Calculated properties

P substituting for Si at the Σ11 (113)[1-10] symmetric tilt grain boundary in fluorite CoSi2, 1.07 solute atoms per nm² by RPBE (remark: not checked against measurements) -> segregation energy from the same sort of site in bulk CoSi2 (negative if bound) (most stable site) -0.26 eV